Computed values

formula  case  theory  remark  result
Zr(NMe2)4 adsorbed on fluorinated rutile SnO2(110), with 4.7 terminal F and 4.7 bridging F per nm²  not dissociated, surface concentration 0.78E14 cm-2  r²SCAN+rVV10  not checked against measurements; a lower structure may have been missed; depends on the slab's thickness; at best metastable, as a reacted form is lower in r2SCAN+rVV10  E_ads (negative for stable adsorption) -2.83 eV
amorphous Ga-Zn oxide (Ga:Zn = 1:1)  Zn atom (neighbours O at 1.86, 1.92, 2.05 and 2.28 Å; nearest metal Ga at 2.73 Å; 1.53 Å from the defect) at an O vacancy (charge +2; the missing O was bonded to 2 Ga and 1 Zn; nearest metals Zn at 1.5 Å, Ga at 2.1 Å, Ga at 2.9 Å, Zn at 3.1 Å and Ga at 3.3 Å)  HSE06 on r²SCAN geometries  such values missed their lab check; a learned potential made the glass; includes a lasting rearrangement of the glass; the sign means little, as η is near 1  C_Q(⁶⁷Zn) 35.2 MHz; electric-field-gradient (EFG) asymmetry η 0.94
2H-stacked MoS2 (P63/mmc) in which germanium substitutes for 2.08% of the sulfur atoms (impurity density 7.7×10²⁰ cm⁻³)  layered bulk, periodic dopants (q = 0), undoped r2SCAN+rVV10 cell, w/o SOC  TASK on r²SCAN+rVV10 geometries  not checked against measurements  energy of the conduction valley at K relative to the valley between Γ and K (undoped host) -0.071 eV; change on doping in the energy of the conduction valley at K relative to the valley between Γ and K 0.051 eV
a-In-Zn-O (cation ratio In:Zn = 1:2)  In atom (bonded to 5 O; 2.93 Å from the defect) at an O vacancy (charge 0; the missing O was bonded to 1 In and 3 Zn; nearest metals Zn at 1.5 Å, Zn at 1.7 Å, Zn at 1.8 Å, In at 2.8 Å and In at 2.9 Å)  r2SCAN meta-GGA  such values missed their lab check, which had only other elements; a learned potential made the glass  ¹¹⁵In nuclear quadrupole coupling constant (C_Q) 141 MHz; electric-field-gradient (EFG) asymmetry η 0.20
amorphous InGaZnO_x (In/Ga/Zn molar ratio 1/3/2)  Zn atom (bonded to 4 O at 1.93 to 2.01 Å), no defects, quench #6  r2SCAN meta-GGA  such values missed their lab check; a learned potential made the glass  C_Q(⁶⁷Zn) 13.2 MHz; electric-field-gradient (EFG) asymmetry η 0.74
bare wurtzite ZnO(10-10)  ordered monolayer of the phosphonic acid C12H24F3O3P (R-PO(OH)2 → RPO3H* + H*, R = 12,12,12-trifluorododecyl, H* on a surface anion), 2.39 molecules per nm², 2 per cell  optB88-vdW on rev-vdW-DF2 geometries  not checked against measurements; protons moved, so the layer isn't quite the equation's product  SAM formation energy per molecule vs the unfunctionalized surface and gas-phase precursor (negative if exothermic) -4.60 eV
amorphous SiO2 with an amorphous Al2O3 overlayer  O atom (bonded to 2 Si at 1.59 to 1.62 Å with an angle of 143°; 3.4 Å from the defect's centre; 1.0 Å into the amorphous SiO2 from the interface) at interstitial H (charge +1; 2.3 Å into the amorphous SiO2 from the interface) in a stack  HSE06 ΔSCF  atoms' shifts narrowly missed their lab check; one small model of the interface; includes a wider rearrangement of the stack; includes this model's interface dipole  O 1s core-level shift with respect to the mean binding energy in the interior of a-Al2O3 without the defect 1.02 eV
[Sc(C3H3O4)(H2O)5]²⁺ dissolved in water  pentagonal bipyramidal, singlet, ligand bound by 2 carboxyl O, protonated at carboxyl O; ligand, in any protonation state: malonate  B3LYP-D4/C-PCM with no outer waters  -  largest harmonic wavenumber 3820 1/cm